DFT results

## Ti₄Zn (space group I4/mmm, tetragonal), ε_biax = -1.2% in the (100) plane
MACE-MPA-0 (machine-learned potential) results
lowest q = 0 optical phonon frequency ν_opt (minus sign if imaginary): 110.9 cm-1

## K₂TlInO₄ (space group P2/m, monoclinic)
r2SCAN+D3(BJ)-ATM results
formation energy from the elements: -1.54 eV atom⁻¹